| crystal | space group | functional | calculated band gap [eV] |
|---|---|---|---|
| Cs2IrCl6 | Fm-3m | DFT-PBEsol | 0.00 |